DFT results

orthorhombic CaHfO$_{3}$ was studied in r2SCAN, where its electronic contribution to the dielectric constant equals 4.09, its lowest optical phonon frequency at Γ equals 86 cm-1, its highest zone-centre phonon wavenumber with the longitudinal-optical (LO) correction equals 793 cm-1 and its mean wavenumber of the polar vibrational modes equals 158 cm-1.
Within r2SCAN, B2 TlBr is found to have an electronic contribution to the dielectric constant of 5.67. In experiments on it, the electronic permittivity is 5.4 (square of refractive index).
double perovskite Sr$_{2}$ScTaO$_{6}$ (space group P2$_{1}$/c, No. 14) was studied in r2SCAN, where its electronic contribution to the dielectric constant equals 4.29, its lowest optical phonon frequency at Γ equals 78 cm-1, its highest zone-centre phonon wavenumber with the longitudinal-optical (LO) correction equals 832 cm-1 and its mean wavenumber of the polar vibrational modes equals 175 cm-1.
Within r2SCAN, orthorhombic H1 Li2 O4 P1 (space group Pmn2$_{1}$, No. 31) is found to have an electronic contribution to the dielectric constant of 2.35, a lowest optical phonon frequency at Γ of 109 cm-1 and a highest zone-centre phonon wavenumber with the longitudinal-optical (LO) correction of 3513 cm-1.
trigonal F2 O6 P2 Zr1 (space group P-3m1, No. 164) was studied in r2SCAN, where its electronic contribution to the dielectric constant equals 2.72.
monoclinic Cl4 I2 Rb2 Te1 (space group C2/m, No. 12) was studied in r2SCAN, where its electronic contribution to the dielectric constant equals 3.92.
Within r2SCAN, monoclinic K$_{2}$Zn$_{3}$O$_{4}$ (potassium zinc oxide) (space group C2/c, No. 15) is found to have an electronic contribution to the dielectric constant of 3.51, a lowest optical phonon frequency at Γ of 83 cm-1 and a highest zone-centre phonon wavenumber with the longitudinal-optical (LO) correction of 640 cm-1.
Within r2SCAN, hexagonal Cl1 O6 Rb1 Sb4 (space group P6/mmm, No. 191) is found to have an electronic contribution to the dielectric constant of 3.56.